Simulation summary

| Compound | Symmetry | System | Functional | Remark | Result |
|---|---|---|---|---|---|
| orthorhombic Zn2AuPd6 | No. 69 | (001)-oriented surface, d_slab = 12.0 Å | PBEsol | - | density of states within about 0.2 eV of the Fermi level 0.698 states/eV per atom |
| monoclinic Cu4AgNiCo6 | No. 8 | - | r2SCAN | - | bulk modulus 169 GPa |
| trigonal MoMgF6 | No. 163 | vanadium at the Mo position, 1 out of 6 | r2SCAN | doubtful: the run may have ended in a false, metastable or unconverged electronic or spin state | largest spin moment on one atom 1.251 μB |
| cubic strontium gallium tantalate (Sr2GaTaO6) | No. 225 | S at the O position, 1 out of 18 | HSE06 | doubtful: the cell's symmetry or starting geometry may have kept it from a lower structure | mean distance from the doped site to its 2 nearest neighbours 2.383 Å; change in volume per atom 6.887 % |
| hexagonal Ga3NiIr2Ti3 | No. 189 | - | PBEsol | - | lowest optical phonon at the zone centre (negative if imaginary) 102.2 cm⁻¹ |
| tetragonal ZnAuFe | No. 129 | - | HSE12s | - | calculated band gap 0.00 eV |
| Ga4Al2As3P3 | C2 | - | r2SCAN | - | volume 21.5 Å³ per atom |
| tetragonal Li4Cu | No. 87 | - | HSEsol+SOC | - | density of states within about 0.4 eV of the Fermi level 0.335 states/eV per atom |